Simulation summary

Si(100)-(2×1), with one OH and one H on each dimer, and every OH on the same side of the row, surface Si atom (bonded to H and 2 Si, and to C of the adsorbate; 1.4 Å below the adsorbate-free surface's top heavy atom) beside reacted benzaldehyde (inserted into a surface Si-Si bond), coverage 0.85 per nm²
functional: r²SCAN ΔSCF on r²SCAN+rVV10 geometries
remark: its lab check passed, but had no case like this; other products may be lower
Si 2p3/2 core-electron binding energy (CEBE) from the adsorbate-free substrate's vacuum level on a scale anchored to one measured line: 103.93 eV
silicon 2p3/2 core-electron binding energy shift (ΔCEBE) from the same level in the substrate: 0.36 eV
Si 2p3/2 XPS shift due to initial-state effects, measured from the substrate's own peak: -0.06 eV
final-state component of the Si 2p3/2 CLS (referenced to the substrate line): 0.42 eV

clean C54-TiSi₂(001) slab, Si atom (bonded to H and 3 C) of intact adsorbed SiHMe3, adsorption density 0.64 nm⁻²
functional: RPBE ΔSCF on r²SCAN+rVV10 geometries
remark: its lab check passed, but had no case like this; the thin slab distorts; the surface is metastable, as it has a lower form; at best metastable, as a reacted form is lower
Si 2p3/2 core-electron binding energy (CEBE) from E_F on a scale anchored to one measured line: 101.27 eV
silicon 2p3/2 core-electron binding energy shift (ΔCEBE) from the same level in the substrate: 2.19 eV

pristine CoSi₂(111) terminated by a complete Si–Co–Si triple layer, Si atom (in SiH3; bonded to 3 H, and to Co and Si of the surface) of reacted Si2H6 (split into SiH3 (on Co) and SiH3 (on Co and Si)), adsorption density 0.91 nm⁻²
functional: RPBE ΔSCF on r²SCAN+rVV10 geometries
remark: its lab check passed, but had no case like this; other products may be lower
Si 2p3/2 core-electron binding energy (CEBE) from E_F on a scale anchored to one measured line: 99.93 eV
silicon 2p3/2 core-electron binding energy shift (ΔCEBE) from the same level in the substrate: 0.44 eV

CH₃-terminated α-cristobalite SiO₂(101) (4.9 Si-CH₃/nm²), surface Si atom (bonded to 3 O and C; 1.7 Å below the surface's top heavy atom; one of 4 alike)
functional: PBEsol ΔSCF on r²SCAN+rVV10 geometries
remark: its lab check passed, but had no case like this
Si 2p3/2 CEBE (vs. vacuum, calibrated to one measured line): 106.88 eV
silicon 2p3/2 core-electron binding energy shift (ΔCEBE) from the same level in the substrate: -0.34 eV

bare NiSi(010), in the setting Pnma, whose b is the shortest axis, surface Si atom (bonded to 4 Ni and Si, and to F of the adsorbate; 0.1 Å above the adsorbate-free surface's top heavy atom) beside reacted SiMe3F (split into C3H9Si (on Si) and F (on Si)), coverage 0.89 per nm²
functional: PBEsol ΔSCF on r²SCAN+rVV10 geometries
remark: its lab check passed, but had no case like this; the thin slab distorts; the surface is metastable, as it has a lower form; other products may be lower
Si 2p3/2 core-electron binding energy (CEBE) from E_F on a scale anchored to one measured line: 100.20 eV
silicon 2p3/2 core-electron binding energy shift (ΔCEBE) from the same level in the substrate: 0.44 eV

NH₂- and NH-covered beta-phase Si₃N₄(0001) (6.0 and 6.0 per nm², respectively), surface Si atom (bonded to 3 N, and to O of the adsorbate; 1.4 Å below the adsorbate-free surface's top heavy atom) beside reacted HCHO (turned into CH4NO (with NH2 from the slab, on Si)), adsorption density 0.67 nm⁻²
functional: HSE06 ΔSCF on r²SCAN+rVV10 geometries
remark: its lab check passed, but had no case like this; other products may be lower
Si 2p3/2 core-electron binding energy (CEBE) from the adsorbate-free substrate's vacuum level on a scale anchored to one measured line: 105.03 eV
silicon 2p3/2 core-electron binding energy shift (ΔCEBE) from the same level in the substrate: 0.35 eV

Mo(110), with half a layer of O in threefold hollows (2×1), Si atom (in F3Si; bonded to 3 F, and to O of the surface) of reacted SiF4 (split into F3Si (on O) and F (on Mo)), coverage 0.89 per nm²
functional: r²SCAN ΔSCF on r²SCAN+rVV10 geometries
remark: its lab check passed, but had no case like this; other products may be lower
Si 2p3/2 core-electron binding energy (CEBE) from E_F on a scale anchored to one measured line: 104.10 eV

dimerized (100) surface of Si₀.₅Ge₀.₅ with (2×1) periodicity and one hydrogen atom adsorbed on each dimer atom, surface Si atom (bonded to 2 Ge, and to 2 F of the adsorbate; level with the adsorbate-free surface's top heavy atom) beside reacted F2 (split into 2 × F (on Si)), adsorption density 0.82 nm⁻²
functional: PBEsol ΔSCF on r²SCAN+rVV10 geometries
remark: one random arrangement of the alloy; other products may be lower
Si 2p3/2 core-electron binding energy (CEBE) from the adsorbate-free substrate's vacuum level on a scale anchored to one measured line: 106.08 eV
silicon 2p3/2 core-electron binding energy shift (ΔCEBE) from the same level in the substrate: 2.00 eV

pristine RuAl (110) facet, Si atom (in C3H9OSi; bonded to O and 3 C) of reacted SiMe3(OMe) (split into C3H9OSi (on Al and Ru) and CH3 (on Al and Ru)), adsorption density 1.00 nm⁻²
functional: PBEsol ΔSCF on r²SCAN+rVV10 geometries
remark: its lab check passed, but had no case like this; other products may be lower
Si 2p3/2 core-electron binding energy (CEBE) from E_F on a scale anchored to one measured line: 100.96 eV

amorphous HfO₂ with 6.7 OH groups/nm², Si atom (in C3H7Cl2Si; bonded to C and 2 Cl, and to O of the surface) of reacted Si(nPr)Cl3 (split into C3H7Cl2Si (on O) and Cl (on Hf)), adsorption density 0.84 nm⁻²
functional: PBEsol ΔSCF on r²SCAN+rVV10 geometries
remark: its lab check passed, but had no case like this; one small patch, and a learned potential made the glass; other products may be lower
Si 2p3/2 core-electron binding energy (CEBE) from the adsorbate-free substrate's vacuum level on a scale anchored to one measured line: 106.85 eV

clean Rh(111) surface, Si atom (in ClSi; bonded to Cl, and to 3 Rh of the surface) of reacted SiH3Cl (split into ClSi (on Rh) and 3 × H (on Rh)), adsorption density 1.01 nm⁻²
functional: r²SCAN ΔSCF on r²SCAN+rVV10 geometries
remark: its lab check passed, but had no case like this; other products may be lower
Si 2p3/2 core-electron binding energy (CEBE) from E_F on a scale anchored to one measured line: 99.70 eV

clean Ir(111) surface, Si atom (in C6H14NSi; bonded to N, and to 3 Ir of the surface) of reacted SiH3(NiPr2) (split into C6H14NSi (on Ir) and 3 × H (on Ir)), adsorption density 0.98 nm⁻²
functional: r²SCAN ΔSCF on r²SCAN+rVV10 geometries
remark: its lab check passed, but had no case like this; other products may be lower
Si 2p3/2 core-electron binding energy (CEBE) from E_F on a scale anchored to one measured line: 99.72 eV

(0001) face of ruthenium with 25% of its hcp hollows filled by oxygen in a 2×2 superstructure, Si atom (in Cl4Si2; bonded to 2 Cl and Si, and to 2 Ru of the surface) of reacted Si2Cl6 (split into Cl4Si2 (on O and Ru) and 2 × Cl (on Ru)), adsorption density 0.99 nm⁻²
functional: RPBE ΔSCF on r²SCAN+rVV10 geometries
remark: its lab check passed, but had no case like this; other products may be lower
Si 2p3/2 core-electron binding energy (CEBE) from E_F on a scale anchored to one measured line: 100.59 eV